When the cubic ZnSe(110)/orthorhombic Sr3P4(110) interface, coincidence cell 2 is calculated with r2SCAN+rVV10, the interfacial work of separation is 0.684 J/m^2, the d_min (film–substrate) is 2.32 Å and the dipole-induced potential shift at the interface is 1.01 eV.